Calculated properties

MgZnW2O8 [P2, No. 3] / r²SCAN (remark: doubtful) / directional harmonic mean hole mass ⟨1/mh*⟩⁻¹: 2.381 m_0